Formula; Symmetry; Method; Remark; Mean atomic volume [Å³/atom]
Cu4Sc2Lu2O4Se3S; I4mm, No. 107; GGA-PBEsol; -; 14.6
NiCu4 intermetallic; I4/mmm, No. 139; GGA-PBEsol; -; 11.1
Ga2In2BAs5; I-4m2, No. 119; PET-MAD-S 1.6+D3(BJ) (machine-learned potential); -; 22.5
Pb5S3Se2; I4/mmm, No. 139; r²SCAN; -; 27.8
Cs2PoAt6; Fm-3m; HSE; -; 52.0
Bi2Ti2Sr2OF2; I4/mmm, No. 139; PET-OMat-S (machine-learned potential); -; 21.0
Nb2AgAuIn2 intermetallic; Amm2, No. 38; r²SCAN; -; 18.8
HfTiSe4; P2/m; r2SCAN+D3(BJ); -; 23.5
CoPt2Cu4 intermetallic; Immm, No. 71; GGA-PBEsol; -; 12.4
yttrium scandium germanide Y3ScGe8; C222, No. 21; HSE; -; 21.2
Mg3Ag3Zn2 intermetallic; Immm, No. 71; r²SCAN; -; 17.1
RuCuZn2; R-3m; GGA-PBEsol; -; 12.9
CdPb2Se2Te; P-3m1, No. 164; GGA-PBEsol; -; 27.6
Ni6Ag2SnPb11 intermetallic; Pm, No. 6; HSE; -; 22.3
cadmium mercury zinc telluride CdHg2ZnTe4; Cm, No. 8; GGA-PBEsol; -; 32.8
As2OS2; C2/m; SevenNet-0+D3(BJ) (machine-learned potential); -; 19.1
WPd3Cu2 intermetallic; P4/mmm, No. 123; EAM (force field); doubtful: it relaxed to a cell whose proportions differ from the given one's by over 8%; 14.6
SnTi4C2P; P-6m2, No. 187; r²SCAN; -; 13.7
MgYSc; P4/nmm; GGA-PBEsol; -; 25.6
Cu3Ru3NbIr; P3m1; PET-OMat-S (machine-learned potential); -; 13.9
BaAsP2; P-1, No. 2; r²SCAN; -; 26.1
In6AsSb5; Amm2, No. 38; GGA-PBEsol; -; 26.4
lutetium scandium zinc silicide Lu4Sc2Zn5Si; Cm, No. 8; GGA-PBEsol; -; 19.2
strontium lead telluride SrPb2Te3; C2/m, No. 12; r²SCAN; -; 36.0